First-principles data

monoclinic MnVSe4 in #10 by HSE06 -> density of states within about 0.4 eV of the Fermi level 0.249 states/eV per atom, spin polarisation near the Fermi level 56.79 %, largest spin moment on one atom 3.699 μB
trigonal PbSi2Ge3 in #156 by LAK -> volume 25.7 Å³ per atom